At the PET-OMAD-S (machine-learned potential) level, Zn2AgCu3Si2Se8 [C2] shows a shear modulus (VRH average) of 25.83 GPa, an E_VRH of 68.78 GPa, a Hill-averaged Poisson ratio of 0.331, a v_L (polycrystal) of 4.348 km s⁻¹, a v_t (polycrystal) of 2.184 km s⁻¹ and a Debye temperature from elastic wave velocities of 262.6 K.
According to r2SCAN, PbSrTe2 [P4/mmm] (at the lattice parameters of CaPbTe2) has a shear modulus (VRH average) of 25.03 GPa, an E_VRH of 64.61 GPa, a c11 of 87.16 GPa, a c12 of 55.96 GPa and a c13 of 12.79 GPa.
At the SevenNet-l3i5 (machine-learned potential) level, SnBa6O8 [Fm-3m] shows a shear modulus (VRH average) of 37.84 GPa, an E_VRH of 96.04 GPa, a c11 of 121.5 GPa, a c12 of 43.17 GPa, a c44 of 36.98 GPa and a Hill-averaged Poisson ratio of 0.269.
At the optB88-vdW level, PbRhTiLi [F-43m] (at the lattice parameters of LiZrRhPb) shows a shear modulus (VRH average) of 19.47 GPa, an E_VRH of 53.76 GPa, a c11 of 100.5 GPa, a c12 of 62.27 GPa and a c44 of 19.71 GPa.
At the PET-OMat-S (machine-learned potential) level, NiCu5Cr2 [I4/mmm] shows a shear modulus (VRH average) of 42.73 GPa, an E_VRH of 115.1 GPa, a c11 of 201.6 GPa, a c12 of 58.52 GPa, a c13 of 113.0 GPa and a c33 of 156.1 GPa.
At the EAM (force field) level, Ni2PtCo3Fe2 [Pmm2] shows a shear modulus (VRH average) of 54.56 GPa, an E_VRH of 148.1 GPa, a Hill-averaged Poisson ratio of 0.357, a v_L (polycrystal) of 4.740 km s⁻¹, a v_t (polycrystal) of 2.234 km s⁻¹ and a Debye temperature from elastic wave velocities of 332.5 K.
According to MACE-MPA-0 (machine-learned potential), Ti2NbAl [P4/mmm] (on the lattice of Ti2MoAl) has a shear modulus (VRH average) of 35.90 GPa, an E_VRH of 99.73 GPa, a c11 of 163.1 GPa, a c12 of 156.2 GPa, a c13 of 118.3 GPa and a c33 of 242.9 GPa.
According to PET-OMat-S (machine-learned potential), In4IrHf5 [P4/mmm] has a shear modulus (VRH average) of 46.17 GPa, an E_VRH of 121.1 GPa, a c11 of 168.1 GPa, a c12 of 76.80 GPa, a c13 of 82.41 GPa and a c33 of 146.4 GPa.